SrCa2Al, (110) film, about 8 Å thick (on the ordered crystal's own axes), with Y for the outermost Ca by rMS-RPBEl -> work function 2.96 eV
Rh3TiHf2(101) surface [P4/mmm], 8.8 Å film by r2SCAN+SOC -> work function 3.98 eV
NiPt4(110) surface [I4/m], 4.3 Å film by LDA (remark: doubtful) -> work function 5.77 eV
Mo4W3Ta(010) surface [Immm], 4.5 Å film by r²SCAN -> work function 4.56 eV